At the r2SCAN+rVV10 level, the reaction HfCp(NMe2)3 → C11H22HfN3* + H* (by C-H scission; HfCp(NMe2)3 = (cyclopentadienyl)tris(dimethylamido)hafnium) at a full inhibitor layer of methanethiol (bound by MeSH → CH3S* + ½ H2; 6.3 per nm²) on clean Ru(0001) surface (1.57 nm² surface unit cell) (remark: an unconfirmed saddle; the inhibitors move aside, over an unknown barrier) shows a Bader atomic charge of the Ru atom taking part in the reaction, at the transition state of 0.06 e, a Bader atomic charge of the C atom taking part in the reaction, at the transition state of 0.45 e and a Bader atomic charge of the H atom taking part in the reaction, at the transition state of -0.18 e. At the DFT-r2SCAN level, an O atom (bonded to 4 Zn; 2.96 Å from the defect) at interstitial H (charge -1; as a hydroxyl; nearest metals Zn at 2.4 Å, Zn at 2.4 Å, Zn at 2.6 Å, Zn at 2.8 Å and Zn at 2.9 Å) in amorphous indium-zinc oxide (1:5 In:Zn) (remark: such values missed their lab check; a learned potential made the glass; it may ionize in a larger cell; metals trap two of the electrons, and in HSE06 such forms are almost never as stable as charge +1; includes a lasting rearrangement of the glass; the sign means little, as η is near 1) shows a ¹⁷O QCC (C_Q) of 1.61 MHz and a η (EFG) of 0.98. According to r2SCAN+rVV10, InMe3 adsorbed on α-cristobalite SiO2(101) with 4.9 single silanols per nm² (molecular adsorption, coverage 0.61 nm⁻²) has a shortest interfacial In-O bond, adsorbate In to substrate O of 2.46 Å and a largest change in In–C bond distance upon adsorption of 0.020 Å. According to DD-PBE0, O-vacancy defect in low-density a-InGaZnO4 (4.75 g cm⁻³) (Δμ = 0 relative to ½O2, E_F = CBM, sample 3 with 168 atoms) (remark: a learned potential made the glass; not checked against measurements) has a formation plus migration energy for long-range diffusion, from the lowest-energy site, charge state +2 of 5.63 eV. According to transition-state theory on rev-vdW-DF2//r2SCAN+rVV10, the reaction SiH3CH3(g) → SiH2CH3* + H* (dissociative adsorption) at two neighbouring rebonded atoms at a step's foot (bare Si and bare Si) on clean silicon (001) 2×1 surface with SB steps of the rebonded type (surface cell area 4.73 nm²) (remark: r2SCAN+rVV10 missed its lab check on barriers; other bonds change too; the steps were kept buckled, though a level form with spins is lower in some methods) has a base-10 logarithm of the rate constant (s⁻¹) at 400 °C, with the adsorbed state as the initial state of 10.4, a base-10 logarithm of the rate constant (s⁻¹) at 600 °C, with the adsorbed state as the initial state of 10.9, a base-10 logarithm of the rate constant (s⁻¹) at 800 °C, with the adsorbed state as the initial state of 11.2 and a base-10 logarithm of the rate constant (s⁻¹) at 1000 °C, with the adsorbed state as the initial state of 11.4. At the ωB97M-V//ωB97X-D3(BJ) level, gaseous RhF4⁺ (cation of: rhodium tetrafluoride) (remark: a ground state's spin is unsure) shows a multiplicity of the most stable spin state of 1. At the DFT-HSE06 level, a Cr-for-Zr substitution (Cr_Zr) in ordered Hf0.5Zr0.5O2 (space group #4) (chemically ordered alloy) (remark: this charge state isn't settled) shows a Cr–O nearest-neighbour bond length for charge -1 of 1.95 Å, an off-center displacement of Cr (charge state -1) of 0.30 Å, a Cr–O nearest-neighbour bond length for charge -2 of 2.04 Å, an off-center displacement of Cr (charge state -2) of 0.20 Å, a Cr–O nearest-neighbour bond length for charge -4 of 1.97 Å and an off-center displacement of Cr (charge state -4) of 0.86 Å. According to DFT-r2SCAN, an O atom (bonded to 2 Ga and 1 Zn; 2.69 Å from the defect) at an O vacancy (charge +2; the missing O was bonded to 3 Ga; nearest metals Ga at 1.9 Å, Ga at 1.9 Å, Ga at 2.4 Å, Zn at 2.7 Å and Zn at 3.1 Å) in amorphous multicomponent oxide with In, Ga and Zn cations in a mole ratio of 1:3:2 (remark: not checked against measurements; a learned potential made the glass; without the cell's charged background, about 0.2 eV higher per unit of positive charge; with the core hole its sign may differ) has a ΔE_B(O 1s, initial state) with respect to the pristine-film O average of 0.42 eV and an initial-state chemical shift of the O 1s XPS binding energy from the same atom's defect-free value of 0.51 eV. According to DFT-r2SCAN, an In atom (with a share of the trapped electrons; neighbours O at 2.15, 2.29 and 2.39 Å; nearest metal Zn at 2.67 Å; 1.36 Å from the defect) at an O vacancy (charge 0; the missing O was bonded to 1 In, 1 Ga and 1 Zn; nearest metals In at 1.4 Å, Zn at 1.9 Å, Zn at 2.7 Å, Ga at 3.1 Å and In at 3.4 Å) in amorphous multicomponent oxide with In, Ga and Zn cations in a mole ratio of 4:2:3 (remark: not checked against measurements; a learned potential made the glass; with the core hole its sign may differ) has a ΔE_B(In 1s, initial state) with respect to the pristine-film In average of 0.33 eV and an initial-state chemical shift of the In 1s XPS binding energy from the same atom's defect-free value of -0.04 eV. According to optB88-vdW//rev-vdW-DF2, the reaction Mo(CH2CHCH2)Cp(CO)2* + O* → Mo(cyclo[CCHCHCHCH])(CH2CHCH2)(CO)2* + OH* on Mo(111) (remark: the same calculation in rev-vdW-DF2 missed its lab check; a lower minimum lies just before the saddle) has a reaction barrier referenced to the separately adsorbed reactants of 0.35 eV. According to LAK ΔSCF on r2SCAN geometries, a Ga atom (neighbours O at 1.95, 1.97, 1.97, 1.98, 2.02 and 2.07 Å; nearest metal Ga at 2.84 Å; 3.64 Å from the defect) at an O vacancy (charge +2; the missing O was bonded to 1 In and 2 Ga; nearest metals In at 2.1 Å, Ga at 2.3 Å, Ga at 2.5 Å, Ga at 2.6 Å and Ga at 3.5 Å) in amorphous multicomponent oxide with In, Ga and Zn cations in a mole ratio of 2:3:1 (remark: not checked against measurements; a learned potential made the glass; without the cell's charged background, about 0.2 eV higher per unit of positive charge) has a gallium 2p core-level binding energy minus its mean value in the film without defects of -0.36 eV. According to DFT (LDA), layered hexagonal (held flat) GaN with Lu on 16.7% of the cation sites (stress-free, one quasi-random Ga40Lu8N48 cell) (remark: not checked against measurements) has a lattice constant a of 3.381 Å and a cell length c of 4.631 Å. According to ωB97M-V//PBE0-D3(BJ), the gas-phase reaction SiH3(NCO) → SiH2 + HNCO (remark: not checked against measurements) has a ΔH‡ (298 K), one step of 329.1 kJ/mol, a one-step activation free energy at 298 K and 1 bar of 328 kJ/mol, a one-step activation free energy at 500 K and 1 bar of 327 kJ/mol and a one-step activation free energy at 700 K and 1 bar of 325 kJ/mol. At the r2SCAN+rVV10//rev-vdW-DF2 level, the conversion of Al(N(CH3)2)3 and TaCl5 into Al(N(CH3)2)3Cl and TaCl4 (all adsorbed) on the aluminum-terminated (110) face of Al3Ta (remark: this method puts whole depositions too far uphill; the program warned about an electronic state) shows a ΔE_r (each adsorbed species calculated separately) of -0.57 eV. At the scalar-relativistic ωB97M-V level, the Mg–Al pair (neutral atoms, isolated) (unrestricted formalism, lowest electronic state obtained) (remark: unlike r2SCAN's) shows a N_α − N_β at R = 0.7 Å of 1 and a N_α − N_β at R = 2 Å of 1. At the r2SCAN-D4/SMD//B3LYP-D4 level, W-O bond breaking by OH⁻(aq) in WO3 modeled as a WO2(OH)-OWO2OH cluster (microsolvated by 6 additional H2O, c(etchant) = 1 mol/L, bond hydrolysis) (remark: this method missed its lab check; the change with temperature is unreliable; the metal has fewer neighbors than in many solids, so may react far more easily than its film; the metal may hold too few waters; ωB97M-V's barriers on metals are below measured ones; forms with a further bridge, which can be much lower, were left out) shows a log10 k (Eyring, per bond, k in s⁻¹, 80 °C, 1 M etchant) of 10.6.